Calculated properties

We ran optB86b-vdW on a 4-layer WSe₂ nanosheet in an AbA-BcB-CaC-BcB arrangement (stacking written from the bottom layer up, anion sites capitalized) (remark: not checked against measurements) and found that its mean electrostatic potential at layer 2's atoms minus layer 1's (from the bottom) is -40.9 mV, its mean electrostatic potential at layer 3's atoms minus layer 2's (from the bottom) is -48.8 mV and its mean electrostatic potential at layer 4's atoms minus layer 3's (from the bottom) is 39.1 mV.
We ran optB86b-vdW on a 5-layer MoS₂ slab with the stacking sequence AbA-BaB-AbA-BaB-AbA (stacking written from the bottom layer up, anion sites capitalized) (remark: not checked against measurements) and found that its mean electrostatic potential at layer 2's atoms minus layer 1's (from the bottom) is 7.6 mV, its mean electrostatic potential at layer 3's atoms minus layer 2's (from the bottom) is 0.0 mV, its mean electrostatic potential at layer 4's atoms minus layer 3's (from the bottom) is 0.0 mV and its mean electrostatic potential at layer 5's atoms minus layer 4's (from the bottom) is -7.6 mV.
We ran DFT-LDA on a 5-layer stack of WS2 in AbA CaC AbA BaB AcA stacking (stacking written from the bottom layer up, anion sites capitalized) (remark: not checked against measurements) and found that its mean electrostatic potential at layer 2's atoms minus layer 1's (from the bottom) is 90.2 mV, its mean electrostatic potential at layer 3's atoms minus layer 2's (from the bottom) is -78.0 mV, its mean electrostatic potential at layer 4's atoms minus layer 3's (from the bottom) is -0.7 mV and its mean electrostatic potential at layer 5's atoms minus layer 4's (from the bottom) is -90.0 mV.
We ran HSE06 on r²SCAN+rVV10 geometries on a 4-layer stack of MoSe2 in AbA BcB AbA BcB stacking (sites lettered from the bottom, anions in capitals) (remark: not checked against measurements) and found that its mean electrostatic potential at layer 2's atoms minus layer 1's (from the bottom) is -37.1 mV, its mean electrostatic potential at layer 3's atoms minus layer 2's (from the bottom) is 44.9 mV and its mean electrostatic potential at layer 4's atoms minus layer 3's (from the bottom) is -52.8 mV.
We ran HSE06 on r²SCAN+rVV10 geometries on a 4-layer stack of BN in Ab Bc Cb Ac stacking (stacking written from the bottom layer up, anion sites capitalized) (remark: not checked against measurements) and found that its mean electrostatic potential at layer 2's atoms minus layer 1's (from the bottom) is 132.8 mV, its mean electrostatic potential at layer 3's atoms minus layer 2's (from the bottom) is 0.0 mV and its mean electrostatic potential at layer 4's atoms minus layer 3's (from the bottom) is -132.8 mV.
We ran r²SCAN+rVV10 on a 3-layer stack of MoSi2N4 in AbBcBbA BcCaCcB AbBcBbA stacking (stacking written from the bottom layer up, anion sites capitalized) (remark: not checked against measurements) and found that its mean electrostatic potential at layer 2's atoms minus layer 1's (from the bottom) is 129.3 mV, its electron transfer upward from layer 1 to layer 2 is -2.63 ×10¹² cm⁻², its mean electrostatic potential at layer 3's atoms minus layer 2's (from the bottom) is -129.3 mV and its electron transfer upward from layer 2 to layer 3 is 2.63 ×10¹² cm⁻².
When a 4-layer stack of GaS in AbbA BccB CaaC AbbA stacking (stacking written from the bottom layer up, anion sites capitalized) is calculated with HSE06 on r²SCAN+rVV10 geometries (remark: not checked against measurements), the mean electrostatic potential at layer 2's atoms minus layer 1's (from the bottom) is 0.2 mV, the mean electrostatic potential at layer 3's atoms minus layer 2's (from the bottom) is -7.1 mV and the mean electrostatic potential at layer 4's atoms minus layer 3's (from the bottom) is -14.0 mV.
We ran DFT-LDA on a stack of α-In2Se3 (fourfold side up), α-In2Se3 (fourfold side down) and α-In2Se3 (fourfold side down) (bottom to top) in AcBbA BcCaB CaAbC stacking (stacking written from the bottom layer up, anion sites capitalized) (remark: not checked against measurements; rough, as the gap is nearly or fully closed) and found that its mean electrostatic potential at layer 2's atoms minus layer 1's (from the bottom) is 144.6 mV and its mean electrostatic potential at layer 3's atoms minus layer 2's (from the bottom) is -898.2 mV.
When a 3-layer stack of GaSe in AbbA CaaC AccA stacking (stacking written from the bottom layer up, anion sites capitalized) is calculated with r²SCAN+rVV10 (remark: not checked against measurements), the mean electrostatic potential at layer 2's atoms minus layer 1's (from the bottom) is 25.8 mV, the electron transfer upward from layer 1 to layer 2 is -0.71 ×10¹² cm⁻², the mean electrostatic potential at layer 3's atoms minus layer 2's (from the bottom) is -8.1 mV and the electron transfer upward from layer 2 to layer 3 is 0.08 ×10¹² cm⁻².
We ran HSE06 on r²SCAN+rVV10 geometries on a 3-layer stack of InSe in AbbA BccB AbbA stacking (stacking written from the bottom layer up, anion sites capitalized) (remark: not checked against measurements) and found that its mean electrostatic potential at layer 2's atoms minus layer 1's (from the bottom) is 12.3 mV and its mean electrostatic potential at layer 3's atoms minus layer 2's (from the bottom) is -12.3 mV.
When a 4-layer stack of H-MoTe2 in AbA BcB CbC BcB stacking (sites lettered from the bottom, anions in capitals) is calculated with DFT-LDA (remark: not checked against measurements), the mean electrostatic potential at layer 2's atoms minus layer 1's (from the bottom) is -51.4 mV, the mean electrostatic potential at layer 3's atoms minus layer 2's (from the bottom) is -2.6 mV and the mean electrostatic potential at layer 4's atoms minus layer 3's (from the bottom) is -13.3 mV.
When a stack of α-In2Se3-type Ga2Se3 (fourfold side down), α-In2Se3-type Ga2Se3 (fourfold side down) and α-In2Se3-type Ga2Se3 (fourfold side up) (bottom to top) in AbBcA BcCaB CbAaC stacking (stacking written from the bottom layer up, anion sites capitalized) is calculated with HSE06 on r²SCAN+rVV10 geometries (remark: not checked against measurements), the mean electrostatic potential at layer 2's atoms minus layer 1's (from the bottom) is -1268.4 mV and the mean electrostatic potential at layer 3's atoms minus layer 2's (from the bottom) is 25.8 mV.